When an O atom (bonded to 1 In and 2 Ga at 1.86 to 2.17 Å) in In-Ga-O in the amorphous phase (In:Ga at. ratio 1:1) (undefected host, quenched structure no. 8) is calculated with r2SCAN with semicore states (remark: such values missed their lab check; a learned potential made the glass), the ¹⁷O quadrupole coupling C_Q (eQV_zz/h) is 5.02 MHz.

We ran r2SCAN on an O atom (bonded to 4 In; 2.94 Å from the defect) at an O vacancy holding two H (charge 0; as two H on metals; the missing O was bonded to 1 In and 2 Zn; nearest metals Zn at 2.0 Å, In at 2.1 Å, Zn at 2.3 Å, In at 3.4 Å and In at 3.4 Å) in In-Zn-O in the amorphous phase (In:Zn at. ratio 2:1) (remark: such values missed their lab check; a learned potential made the glass) and found that its ¹⁷O quadrupole coupling C_Q (eQV_zz/h) is 2.19 MHz and its EFG tensor asymmetry is 0.18.